Calculations on Al$_2$B$_2$P$_3$As in #156 (+1.5% [0001]/[11-20] shear strain) with PBEsol yield a calculated energy gap of 0.00 eV.
Calculations on NbW2B6 in R-3m with PBEsol yield a cell volume per atom of 8.8 Å^3/atom.